Compound	System	Method	Remark	E$_{seg}$ at the most stable site vs. the same site type in bulk CoSi$_2$ (negative if bound) [eV]
substitutional Mn on the Si sublattice at the Σ3 (112)[1$\bar{1}$0] symmetric tilt boundary in fluorite CoSi$_2$	number of solute atoms per unit GB area = 0.96 nm⁻²	RPBE	not checked against measurements	-0.72